Calculated properties

compound, space group, case, method, remark, result
Ca2SrHf2O7, I4/mmm, -, r2SCAN meta-GGA, -, frequency of the lowest Γ-point optical mode (negative values denote imaginary frequencies) -108.2 cm-1; average ε_∞ 3.909; directionally averaged long-wavelength refractive index 1.977; refractive index difference n_e − n_o 0.029
LaCu2BiO2S2, P4mm, lattice fixed to that of LaCu2BiO2Se2, GGA-PBEsol, -, frequency of the lowest Γ-point optical mode (negative values denote imaginary frequencies) 33.66 cm-1
K2TlAsI6, R3, -, GGA-PBEsol, -, frequency of the lowest Γ-point optical mode (negative values denote imaginary frequencies) 26.29 cm-1
CsYTe2, P-3m1, -, r2SCAN meta-GGA, -, "frequency of the lowest Γ-point optical mode (negative values denote imaginary frequencies) 45.63 cm-1; Tr(κ_L)/3 at 300 K 1.884 W/(m K); phonon thermal conductivity κ_ph in the plane normal to c at 300 K 2.174 W/(m K); κ_L,c(300 K) 1.304 W/(m K); direction-averaged lattice contribution to the thermal conductivity at 300 K with every element isotopically pure 1.891 W/(m K)"
SrNiSi, P4/nmm, +0.5% (001) biaxial strain, GGA-PBEsol, -, frequency of the lowest Γ-point optical mode (negative values denote imaginary frequencies) 84.76 cm-1
GaAlBP3, Imm2, lattice fixed to that of GaAlBAs3, GGA-PBEsol, -, frequency of the lowest Γ-point optical mode (negative values denote imaginary frequencies) 113.2 cm-1
ReB2 (rhenium diboride), R-3m, +1.6% (10-10) biaxial strain, PET-OMAD-S (machine-learned potential), -, frequency of the lowest Γ-point optical mode (negative values denote imaginary frequencies) 83.53 cm-1
LiCu2SbS4, I-42m, -, GGA-PBEsol, -, frequency of the lowest Γ-point optical mode (negative values denote imaginary frequencies) 69.64 cm-1
Ba2InAlO5, Imma, -, r2SCAN meta-GGA, -, frequency of the lowest Γ-point optical mode (negative values denote imaginary frequencies) 81.09 cm-1
MoP2 (molybdenum diphosphide), C2/m, under an applied pressure of 9 GPa, SevenNet-l3i5 (machine-learned potential), -, frequency of the lowest Γ-point optical mode (negative values denote imaginary frequencies) 116.9 cm-1
Mg2LiInS4, I-42m, -, GGA-PBEsol, -, frequency of the lowest Γ-point optical mode (negative values denote imaginary frequencies) 99.77 cm-1; average ε_∞ 4.597; directionally averaged long-wavelength refractive index 2.144; refractive index difference n_e − n_o 0.031
ordered Rb0.5Li0.5IO3, Pm, -, HSE12s, -, frequency of the lowest Γ-point optical mode (negative values denote imaginary frequencies) 43.02 cm-1
PtF2Br2, Cmmm, -, HSE06+D3(BJ), -, frequency of the lowest Γ-point optical mode (negative values denote imaginary frequencies) 86.80 cm-1
AsF3 (arsenic(III) fluoride), Ama2, -, MACE-MPA-0+D3(BJ) (machine-learned potential), doubtful: it relaxed to a cell whose proportions differ from the given one's by over 8%, frequency of the lowest Γ-point optical mode (negative values denote imaginary frequencies) 48.35 cm-1
InBF4 (indium(I) tetrafluoroborate), I-42m, -, PET-MAD-S 1.6 (machine-learned potential), -, frequency of the lowest Γ-point optical mode (negative values denote imaginary frequencies) -36.33 cm-1
Rh4NiAu, P4/mmm, -, r2SCAN meta-GGA, -, frequency of the lowest Γ-point optical mode (negative values denote imaginary frequencies) 74.43 cm-1